crystal & symmetry & case & functional & average distance from each atom to its closest neighbor [Å] & film thickness t from the outermost nuclear positions [Å] & minimum atomic pair distance r_min [Å] \\
\hline
In4GaAs5 & R3m & (11-20) surface, 4.2 Å film & r²SCAN & 2.534 & 2.767 & 2.395 \\
ScSeS & P-1 & (100) surface, t_film = 3.7 Å & HSE & 2.383 & 2.526 & 2.355 \\
InAl2P2As & Cm & (010) surface, t_film = 4.0 Å & HSE & 2.348 & 2.712 & 2.286 \\
AuCuSnBi & P3m1 & (11-20) surface, 6.5 Å film & r²SCAN & 2.679 & 4.684 & 2.612 \\